Simulation summary

DFT (r2SCAN) predicts that NbB3 (C2/c, monoclinic) has a formation enthalpy of -0.5 eV/atom.

DFT (r2SCAN) gives Sc6Cu5Ge (Immm, orthorhombic) a formation enthalpy of -0.4 eV/atom.

r2SCAN+U predicts that NaAlW2O8 (P2/c) has a formation enthalpy of -2.5 eV/atom.

DFT (r2SCAN) gives Cs2HgO2 (I4/mmm, tetragonal) a formation enthalpy of -1.2 eV/atom.

DFT (r2SCAN) gives Nd3IO7 (Cmc2_1, orthorhombic) (no spin) a formation enthalpy of -2.6 eV/atom.

r2SCANh gives Sc3AgN (I4/mcm, tetragonal) a formation enthalpy of -1.0 eV/atom.

r2SCAN+rVV10 predicts that boron carbide (B4C) (Cm, monoclinic) has a formation enthalpy of -0.1 eV/atom. When B4C (R-3m) is measured, the formation enthalpy is -73.6 kJ/mol, or -0.153 eV/atom.

DFT (r2SCAN) predicts that CuGa2Te4 (I-4, tetragonal) has a formation enthalpy of -0.3 eV/atom.

DFT (PBEsol) predicts that ordered Ba0.875Ca0.125O2 (Cm, monoclinic) has a formation enthalpy of -2.0 eV/atom.

hybrid DFT (HSE06) gives orthorhombic LaInO3 (Pnma) a formation enthalpy of -2.6 eV/atom.

r2SCAN+rVV10 gives lithium fluoride (LiF) a formation enthalpy of -3.2 eV/atom. Experimentally, it has a formation enthalpy of -610 kJ/mol (298 K).

DFT (r2SCAN) predicts that AcGaN (P4/nmm, tetragonal) has a formation enthalpy of -0.9 eV/atom.

DFT (r2SCAN) predicts that L-LiTa3O8 has a formation enthalpy of -3.0 eV/atom.

r2SCAN+rVV10 predicts that Hf2Bi (I4/mmm, tetragonal) has a formation enthalpy of -0.2 eV/atom.

DFT (r2SCAN) predicts that Y2Mo3Si4 (Pnma, orthorhombic) has a formation enthalpy of -0.7 eV/atom.

optB86b-vdW gives Ge2SiAs3 (C2/m) a formation enthalpy of 0.0 eV/atom.

DFT (r2SCAN) predicts that MnZr2N3 (Immm, orthorhombic) (no spin) has a formation enthalpy of -1.4 eV/atom.

r2SCAN+U predicts that Ni(VO)2(PO4)2·4H2O (I4/m) has a formation enthalpy of -1.8 eV/atom.

r2SCAN+rVV10 gives FeCo7 (Im-3m, cubic) a formation enthalpy of -0.1 eV/atom.

r2SCAN+rVV10 predicts that Ca2Cu2Sn3 (Cmcm, orthorhombic) has a formation enthalpy of -0.4 eV/atom.

r2SCAN+rVV10 predicts that MgHg3S4 (I-42m) has a formation enthalpy of -0.6 eV/atom.

DFT (r2SCAN) predicts that Y15Pt16AgP16 (Fmm2) has a formation enthalpy of -1.4 eV/atom.

rev-vdW-DF2 predicts that InSb7(PO4)8 (P1, triclinic) (no spin) has a formation enthalpy of -2.0 eV/atom.

r2SCANh predicts that In31SiN32 (Pm-3m, cubic) has a formation enthalpy of 0.1 eV/atom.

DFT (r2SCAN) gives Cd2SiTe4 (I-4, tetragonal) a formation enthalpy of -0.4 eV/atom.

DFT (r2SCAN) gives CoZr31N32 (Pm-3m) a formation enthalpy of -1.9 eV/atom.

DFT (r2SCAN) predicts that CaZrSb (P4/nmm, tetragonal) has a formation enthalpy of -0.9 eV/atom.

DFT (r2SCAN) gives CuCo4GaO8 (F-43m, cubic) a formation enthalpy of -1.4 eV/atom.

r2SCANh gives ordered Sn0.5Ge0.5O2 (P2_1/c, monoclinic) a formation enthalpy of -1.8 eV/atom.

DFT (r2SCAN) predicts that BaNi2Si (Pmmn, orthorhombic) has a formation enthalpy of -0.5 eV/atom.

DFT (r2SCAN) predicts that YFeSi2 (Cmcm, orthorhombic) has a formation enthalpy of -0.6 eV/atom.

r2SCAN+U predicts that BiZn2FeTi2(PO4)6 (R3, rhombohedral) has a formation enthalpy of -2.4 eV/atom.